First-principles data

GaOZr3 (Pnma, orthorhombic)
functional: r2SCAN+rVV10
cell volume per atom: 16.9 Å³ per atom

B16P16PdSi31 (C2, monoclinic)
functional: r2SCAN
cell volume per atom: 15.2 Å³ per atom

Ag40Au15Li (P1, triclinic)
functional: r2SCAN
cell volume per atom: 17.3 Å³ per atom

Ni4Si5 (P63/mmc, hexagonal), spin polarisation off
functional: r2SCAN
cell volume per atom: 12.7 Å³ per atom